First-principles data

| Crystal | Space group | Method | Remark | Formation energy per atom [eV atom⁻¹] |
|---|---|---|---|---|
| tetragonal CaIn2Sb | P4/mmm | optPBE-vdW | - | -0.45 |
| HfIrPd | Cmcm | OFR2 | - | -0.78 |
| orthorhombic CsLaAs | Imm2 | DFT-PBEsol | - | -0.38 |
| rhombohedral Sc3GaAl3N7 | R3m | WC | doubtful: it includes the strain energy of another functional's geometry | -1.65 |